Simulation summary

We ran r2SCAN on Co1 Cu10 Si1 in I4/mmm and found that its bulk modulus is 166 GPa.
When In1 Li1 S1 Se1 in Pmc2_1 is calculated with r2SCAN, the shear modulus is 16 GPa and the Young's modulus is 41 GPa.
When Al2 Cu7 O10 in C2/m is calculated with r²SCANh, the computed least direct gap is 2.02 eV, the density is 5.62 g/cm³ and the energy above competing phases is 40 meV/atom.
We ran r2SCAN on ScAl3C3 in P63/mmc and found that its energy of formation is -0.49 eV/atom.